Simulation summary

Compound	Case	Functional	Remark	Result
two-atom system of uncharged Se and In in free space	lowest electronic state found, relative to the separate atoms	scalar-relativistic CCSD(T)	not checked against measurements	interaction energy ΔE_int at 1.6 Å 11.75 eV; interaction energy ΔE_int at 1.8 Å 2.868 eV; interaction energy ΔE_int at 2 Å -1.012 eV; interaction energy ΔE_int at 2.2 Å -2.462 eV
two-atom system of uncharged Ti and Cs in free space	lowest electronic state found, relative to the separate atoms	scalar-relativistic LDA	not checked against measurements	interaction energy ΔE_int at 0.3 Å 7693.1 eV; interaction energy ΔE_int at 0.35 Å 5198.7 eV; interaction energy ΔE_int at 0.4 Å 3661.9 eV; interaction energy ΔE_int at 0.45 Å 2666.3 eV; interaction energy ΔE_int at 0.5 Å 1957.8 eV; interaction energy ΔE_int at 0.6 Å 1075.8 eV
an isolated pair of neutral P and Sr atoms	lowest electronic state found, relative to the separate atoms	scalar-relativistic PBE0	not checked against measurements	interaction energy ΔE_int at 0.2 Å 10578.7 eV; interaction energy ΔE_int at 0.25 Å 6501.1 eV; interaction energy ΔE_int at 0.3 Å 4233.6 eV; interaction energy ΔE_int at 0.35 Å 2912.0 eV; interaction energy ΔE_int at 0.4 Å 2098.9 eV; interaction energy ΔE_int at 0.45 Å 1551.8 eV
an isolated pair of neutral Ar and K atoms	lowest electronic state found, relative to the separate atoms	scalar-relativistic Hartree-Fock	not checked against measurements	interaction energy ΔE_int at 0.15 Å 11839.6 eV; interaction energy ΔE_int at 0.2 Å 6807.1 eV; interaction energy ΔE_int at 0.25 Å 4366.7 eV; interaction energy ΔE_int at 0.3 Å 2982.4 eV; interaction energy ΔE_int at 0.35 Å 2053.1 eV; interaction energy ΔE_int at 0.4 Å 1461.8 eV
two-atom system of uncharged Cr and Rh in free space	lowest electronic state found, relative to the separate atoms	scalar-relativistic CCSD(T)	not checked against measurements	interaction energy ΔE_int at 0.3 Å 7153.4 eV; interaction energy ΔE_int at 0.35 Å 4791.5 eV; interaction energy ΔE_int at 0.4 Å 3343.6 eV; interaction energy ΔE_int at 0.45 Å 2397.2 eV; interaction energy ΔE_int at 0.5 Å 1762.0 eV; interaction energy ΔE_int at 0.6 Å 987.4 eV
two-atom system of uncharged Nb and Ru in free space	lowest electronic state found, relative to the separate atoms	scalar-relativistic Hartree-Fock	not checked against measurements	interaction energy ΔE_int at 0.3 Å 10721.9 eV; interaction energy ΔE_int at 0.35 Å 7317.9 eV; interaction energy ΔE_int at 0.4 Å 5168.7 eV; interaction energy ΔE_int at 0.45 Å 3625.5 eV; interaction energy ΔE_int at 0.5 Å 2618.8 eV; interaction energy ΔE_int at 0.6 Å 1481.3 eV
two-atom system of uncharged N and Zr in free space	lowest electronic state found, relative to the separate atoms	scalar-relativistic LDA	not checked against measurements	interaction energy ΔE_int at 1 Å 32.38 eV; interaction energy ΔE_int at 1.1 Å 14.98 eV; interaction energy ΔE_int at 1.2 Å 4.722 eV; interaction energy ΔE_int at 1.3 Å -1.387 eV; interaction energy ΔE_int at 1.4 Å -4.975 eV; interaction energy ΔE_int at 1.5 Å -6.946 eV
two-atom system of uncharged Na and Rh in free space	lowest electronic state found, relative to the separate atoms	scalar-relativistic Hartree-Fock	not checked against measurements	interaction energy ΔE_int at 1.1 Å 54.74 eV; interaction energy ΔE_int at 1.2 Å 35.40 eV; interaction energy ΔE_int at 1.3 Å 23.31 eV; interaction energy ΔE_int at 1.4 Å 15.88 eV; interaction energy ΔE_int at 1.5 Å 10.88 eV; interaction energy ΔE_int at 1.6 Å 7.392 eV
two-atom system of uncharged Cl and Nb in free space	lowest electronic state found, relative to the separate atoms	scalar-relativistic CCSD(T)	not checked against measurements	interaction energy ΔE_int at 0.35 Å 3490.9 eV; interaction energy ΔE_int at 0.4 Å 2479.7 eV; interaction energy ΔE_int at 0.45 Å 1761.8 eV; interaction energy ΔE_int at 0.5 Å 1286.3 eV; interaction energy ΔE_int at 0.6 Å 744.2 eV; interaction energy ΔE_int at 0.7 Å 461.8 eV
two-atom system of uncharged Si and Zn in free space	lowest electronic state found, relative to the separate atoms	scalar-relativistic Hartree-Fock	not checked against measurements	interaction energy ΔE_int at 1.1 Å 41.32 eV; interaction energy ΔE_int at 1.2 Å 28.16 eV; interaction energy ΔE_int at 1.3 Å 19.44 eV; interaction energy ΔE_int at 1.4 Å 13.46 eV; interaction energy ΔE_int at 1.5 Å 9.247 eV; interaction energy ΔE_int at 1.6 Å 6.246 eV
two-atom system of uncharged Ar and Ta in free space	lowest electronic state found, relative to the separate atoms	scalar-relativistic LDA	not checked against measurements	interaction energy ΔE_int at 0.7 Å 569.6 eV; interaction energy ΔE_int at 0.8 Å 347.3 eV; interaction energy ΔE_int at 0.9 Å 215.4 eV
an isolated pair of neutral Cu and Y atoms	lowest electronic state found, relative to the separate atoms	scalar-relativistic ωB97M-V	not checked against measurements	interaction energy ΔE_int at 0.6 Å 1012.8 eV; interaction energy ΔE_int at 0.7 Å 552.1 eV; interaction energy ΔE_int at 0.8 Å 312.2 eV; interaction energy ΔE_int at 0.9 Å 185.4 eV; interaction energy ΔE_int at 1 Å 114.2 eV; interaction energy ΔE_int at 1.1 Å 71.78 eV
two-atom system of uncharged Cl and Te in free space	lowest electronic state found, relative to the separate atoms	scalar-relativistic PBE0	not checked against measurements	interaction energy ΔE_int at 2 Å -1.571 eV; interaction energy ΔE_int at 2.2 Å -2.697 eV
two-atom system of uncharged Ni and Hg in free space	lowest electronic state found, relative to the separate atoms	scalar-relativistic PBE0	not checked against measurements	interaction energy ΔE_int at 2.4 Å -0.339 eV
two-atom system of uncharged Sc and Cu in free space	lowest electronic state found, relative to the separate atoms	scalar-relativistic CCSD(T)	not checked against measurements	interaction energy ΔE_int at 0.2 Å 11236.5 eV; interaction energy ΔE_int at 0.3 Å 4394.8 eV; interaction energy ΔE_int at 0.35 Å 2975.5 eV; interaction energy ΔE_int at 0.4 Å 2110.3 eV; interaction energy ΔE_int at 0.45 Å 1541.6 eV; interaction energy ΔE_int at 0.5 Å 1101.3 eV
two-atom system of uncharged In and Os in free space	lowest electronic state found, relative to the separate atoms	scalar-relativistic LDA	not checked against measurements; lacks spin-orbit coupling, which matters here	interaction energy ΔE_int at 1.8 Å 5.915 eV; interaction energy ΔE_int at 2 Å -0.067 eV; interaction energy ΔE_int at 2.2 Å -2.367 eV; interaction energy ΔE_int at 2.4 Å -3.181 eV